Calculated properties

Crystal & Symmetry & System & Functional & Remark & Result \\
\hline
GeSi13 & P1 & neutral Si vacancy (site 3 of 7), 42-atom cell, Ge-rich & hybrid DFT (HSE06) & doubtful: it includes the strain energy of another functional's geometry & ΔE$_{f}$ 4.3 eV \\
Ru2Co3Ni2 & R3m & Cu substituting for Ru (next to 6 Co and 6 Ru), 12.5% Cu & DFT (PBEsol) & - & electronic DOS in a window of about ±0.4 eV centered on the Fermi energy 1.399 states/eV per atom; spin polarisation in the vicinity of the Fermi level -29.51 %; total spin moment m$_{s}$ of the cell 22.12 μB; largest on-site spin moment 1.633 μB \\
MgRuCoGe & F$\bar{4}$3m & (110) surface, 6.3 Å thick layer & DFT (r2SCAN) & - & spin polarisation in the vicinity of the Fermi level -8.53 %; largest on-site spin moment 1.608 μB \\
Sr$_{2}$Pt$_{4}$Si$_{3}$ & I$\bar{4}$m2 & (100) surface, 4.1 Å thick layer & r²SCAN+D3(BJ)-ATM & - & work function Φ 3.7 eV \\